DFT results

(100)-oriented InLaMg2Si surface (I4mm), 4.4 Å thin film by PBEsol → electronic DOS in a window of about ±0.2 eV centered on the Fermi energy 0.618 states/eV per atom
(110)-oriented ordered Hf0.5Ti0.5Ge2 surface (C2/m), 11.8 Å thin film by LDA → theoretical electronic band gap 0.00 eV
IrCuS2, thin film exposing the (11-20) face, thickness ≈ 14 Å, indices referred to the ordered cell by r2SCAN → theoretical E_g^dir 0.528 eV
Nb3Rh (Pm-3n), Mo substituting for Rh, 1 in 8 by r2SCAN → electronic DOS in a window of about ±0.4 eV centered on the Fermi energy 0.785 states/eV per atom
CdZn4S2Te3 (R3m), (11-20) surface, 6.2 Å film by r2SCAN → ionization energy 5.72 eV
(010)-oriented ZnCa5O6 surface (C2/m), 5.0 Å thin film by r2SCAN → ionization energy 3.01 eV
Cd3ZnSTe3 (R3m), (11-20) surface, 6.6 Å film by LDA → ionization energy 5.61 eV
B3 ZnO, Cd substituting for Zn, substituted fraction x = 1/16 by r2SCAN → lattice parameter a 4.583 Å, average of the 4 shortest interatomic distances from the doping site 2.169 Å, per-atom volume change ΔV/V_0 2.005 %
AlIn5P4As2 (Pm), Se substituting for P (site 3 of 4), substituted fraction x = 1/16 by r2SCAN+D3(BJ)+SOC (remark: doubtful: it includes the strain energy of another functional's geometry) → energy of substitution 0.26 eV
SrAu2Cu (R-3m), (11-20) surface, 11.1 Å film by PBEsol → work function Φ 3.77 eV
ordered AgZn2Al0.5Ga0.5O4 (Amm2) by MACE-MPA-0 (machine-learned potential) → shear sound speed (polycrystalline) 2.346 km/s, Debye temperature (elastic) 335.7 K
ordered Ba0.75Ca0.25Se (Cmmm), As substituting for Se (next to 5 Ba and 1 Ca), substituted fraction x = 1/16 by PBEsol → theoretical widest band gap in the vicinity of the Fermi level 1.142 eV, theoretical highest occupied to lowest unoccupied eigenvalue gap 0.000 eV
ordered Ta0.5Nb0.5Se4I0.5Cl0.5 (P1) by rev-vdW-DF2 → heat of formation -0.56 eV atom⁻¹
BeHfSi (P63/mmc), (11-20) surface, 7.4 Å film by LAK → work function Φ 4.70 eV
MgCd5S2Te4 (Cm), neutral Te vacancy (site 3 of 4), 24-atom cell, from the pure elements by PBEsol → formation enthalpy 2.38 eV
BiZr2As (P63/mmc) by LDA → electronic DOS in a window of about ±0.4 eV centered on the Fermi energy 0.355 states/eV per atom
Ni3CuO4 (Fmmm) by rev-vdW-DF2 (remark: doubtful: it includes the strain energy of another functional's geometry) → alloy formation enthalpy from the P42/mmc parent compounds CuO and NiO 0.229 meV per atom
(0001)-oriented Au3Mn surface (P63/mmc), 4.7 Å thin film by optPBE-vdW (remark: not the ground state) → net magnetization 1.12 μB/atom
(100)-oriented RhCa2 surface (I4/mcm), 10.4 Å thin film by HSE06 → electronic DOS in a window of about ±0.2 eV centered on the Fermi energy 0.434 states/eV per atom
(11-20)-oriented ordered Cd0.2Hg0.4Zn0.4S surface (R3m), 6.0 Å thin film by PBEsol+D3(BJ) → ionization energy 5.91 eV
CsTe (Pbam), Ba substituting for Cs, dopant: Ba, 6.25% by HSE06 → theoretical widest band gap in the vicinity of the Fermi level 1.067 eV, total spin moment m_s of the cell 1 μB, maximum atom-resolved spin moment 0.149 μB
Nb3Ti3GeSi2, thin film exposing the (10-10) face, ca. 12 Å thick, in the ordered crystal's own setting, outermost Si sites occupied by Pb by r2SCAN → theoretical electronic band gap 0.00 eV
HfTiTe4 (Imma), (110) surface, 11.0 Å film by PET-OMAD-S (machine-learned potential) → γ_surf 0.43 J m-2
(001)-oriented CuCo6Ti5 surface (Immm), 18.1 Å thin film by HSE06 (remark: doubtful: it includes the strain energy of another functional's geometry) → γ_surf 2.47 J m-2